r2SCAN+rVV10 run on cubic Mg3CdTe4 (magnesium cadmium telluride) [P-43m, no. 215], Cl interstitial (Cl_i), alloy with an ordered atomic arrangement (remark: the guest may have taken a host atom's site) finished: chlorine Bader net charge at a total defect charge of +1 = -0.91 e